| crystal | system | functional | vibrational frequency of N in the fixed host (lowest of three modes) [cm⁻¹] | vibrational frequency of N in the fixed host (middle of three modes) [cm⁻¹] | vibrational frequency of N in the fixed host (highest of three modes) [cm⁻¹] |
|---|---|---|---|---|---|
| N adsorbed on Rh(100) | N adlayer at 5.2 at./nm² (3 at./cell), energetically preferred site of the most weakly held atom, rest of the layer still on the surface | rev-vdW-DF2 | 362 | 369 | 374 |
| subsurface interstitial N under the stepped Ir(211) surface | the most weakly bound atom of an adsorbed layer of 5.5 N atoms/nm² (4 per cell), with the others left on the surface, most stable site up to 2.15 Å deep | rev-vdW-DF2 | 513 | 562 | 751 |